Calculated properties

cubic SiC (3C, F-43m) with 3.12% of the carbon atoms replaced by phosphorus (1.5×10²¹ cm⁻³), periodic array of neutral dopants, at the undoped r2SCAN lattice, no spin-orbit coupling by LAK on r2SCAN geometries (remark: not checked against measurements) -> electron Fermi energy referenced to the conduction band edge 0.580 eV
the reaction Mo(PF3)5* → Mo(PF3)4* + PF3* on Si-terminated tetragonal MoSi2(112) by harmonic transition-state theory on optB88-vdW//rev-vdW-DF2 (remark: the same calculation in rev-vdW-DF2 missed its lab check on barriers) -> log10 k$_{fwd}$ (s⁻¹) at 200 °C 0.6, log10 k$_{fwd}$ (s⁻¹) at 300 °C 3.0, log10 k$_{fwd}$ (s⁻¹) at 400 °C 4.7
wurtzite polymorph of GaN, (0001) film at 0% biaxial strain, lowest unconstrained path found for polarization reversal in 48 formula units by HSE06 on r2SCAN+rVV10 geometries -> calculated electronic band gap (at the transition state) 3.15 eV
a-SiO$_2$ with 4.1 OH/nm², reaction O-H* + SiMe3(OMe) → O-SiMe2(OMe)* + CH4 (first ligand exchange), 1.45 nm² cell by rev-vdW-DF2//r2SCAN+rVV10 (remark: r2SCAN+rVV10 missed its lab check on barriers; a higher saddle may lie on the way; one patch of a glass that a learned potential made; the reference surface relaxed to a lower form) -> activation barrier relative to the adsorbed state 1.69 eV, energy of the transition state above the separated reactants 0.73 eV, energy barrier of the reverse surface reaction, from adsorbed products 2.52 eV, overall activation energy, largest rise from any state to a later one, with desorption included 1.69 eV